First-principles data

When orthorhombic Bi2CaO9P2 (Pnma) is calculated with r2SCAN meta-GGA, the formation energy is -2.27 eV atom⁻¹.
When monoclinic Ba7F34Sc7 (C2/m) is calculated with r2SCAN meta-GGA, the formation energy is -4.21 eV atom⁻¹.
When monoclinic RbGeH3 (rubidium germyl) (P21/m) is calculated with r2SCAN meta-GGA, the formation energy is -0.19 eV atom⁻¹.
We ran r2SCAN meta-GGA on orthorhombic Hf4IrNi3 (Pmm2) and found that its formation energy is -0.63 eV atom⁻¹.
We ran r2SCAN meta-GGA on tetragonal La2Pt4ScSi3 (P-4m2) and found that its formation energy is -1.19 eV atom⁻¹.
We ran r2SCAN meta-GGA on orthorhombic BiCGaLa4 (Cmcm) and found that its formation energy is -0.62 eV atom⁻¹.
When tetragonal La2Pd3PtZn4 (P-4m2) is calculated with r2SCAN meta-GGA, the formation energy is -0.72 eV atom⁻¹.
When monoclinic AmLiO6SrTe (Pc) is calculated with r2SCAN meta-GGA, the formation energy is -2.38 eV atom⁻¹.
We ran r²SCAN+rVV10 on triclinic C13H15ClINO2 (P-1) and found that its formation energy is -0.23 eV atom⁻¹.
When orthorhombic AmAuCsSe3 (Cmcm) is calculated with r²SCAN+rVV10, the formation energy is -1.20 eV atom⁻¹.
We ran r²SCAN+rVV10 on tetragonal BrCl5Cs2Hf (I4mm) and found that its formation energy is -2.33 eV atom⁻¹.
We ran r2SCAN meta-GGA on monoclinic Ca2CuGa3 (Cm) and found that its formation energy is -0.50 eV atom⁻¹.
When triclinic AgCCa3 (P-1) is calculated with r2SCAN meta-GGA, the formation energy is -0.13 eV atom⁻¹.
We ran r2SCAN meta-GGA on rhombohedral AgAu2Zn4 (R-3m) and found that its formation energy is -0.17 eV atom⁻¹.
When tetragonal AuFe2Y5 (I4/mcm) is calculated with r2SCAN meta-GGA, the formation energy is -0.19 eV atom⁻¹.
We ran r2SCAN meta-GGA on orthorhombic CoIn4PdSr2 (Amm2) and found that its formation energy is -0.45 eV atom⁻¹.
When orthorhombic GeNTi3 (Cmcm) is calculated with r2SCAN meta-GGA, the formation energy is -1.26 eV atom⁻¹.
We ran r2SCAN meta-GGA on orthorhombic Al2CuSr2 (Immm) and found that its formation energy is -0.16 eV atom⁻¹.
When monoclinic Ag2Ba2Zn3 (C2/m) is calculated with r2SCAN meta-GGA, the formation energy is -0.23 eV atom⁻¹.
When trigonal Cl6MgRbU (P-31c) is calculated with r²SCAN+U, the formation energy is -2.22 eV atom⁻¹.
When monoclinic Cl4LiRbSr (P21/m) is calculated with r²SCAN+rVV10, the formation energy is -2.49 eV atom⁻¹.
When EuOF (R-3m) is calculated with r2SCAN meta-GGA, the formation energy is -3.63 eV atom⁻¹.
We ran r²SCAN+rVV10 on monoclinic CuGaTe3Ti (P21/m) and found that its formation energy is -0.43 eV atom⁻¹.
When triclinic Ag5Au4Sb (P-1) is calculated with r2SCAN meta-GGA, the formation energy is -0.02 eV atom⁻¹.
When orthorhombic BiCl3O3Sr3 (Pnma) is calculated with r2SCAN meta-GGA, the formation energy is -2.63 eV atom⁻¹.
When tetragonal Ba2Ga4GeZn3 (P-4m2) is calculated with r2SCAN meta-GGA, the formation energy is -0.40 eV atom⁻¹.
When rhombohedral LiO6OsSr3 (R-3c) is calculated with r2SCAN meta-GGA, the formation energy is -2.48 eV atom⁻¹.
When CuTi16S32 (R3m) is calculated with r2SCAN meta-GGA, the formation energy is -1.47 eV atom⁻¹.
We ran r2SCAN meta-GGA on orthorhombic CrGaV6 (Amm2) and found that its formation energy is -0.08 eV atom⁻¹.
When triclinic TiV5 (P-1) is calculated with r2SCAN meta-GGA, the formation energy is 0.03 eV atom⁻¹.
We ran r2SCAN meta-GGA on monoclinic As2GeSc4Se (P2/m) and found that its formation energy is -1.51 eV atom⁻¹.
When Hf2VTe6 (C2/m) is calculated with r²SCAN+rVV10, the formation energy is -0.78 eV atom⁻¹.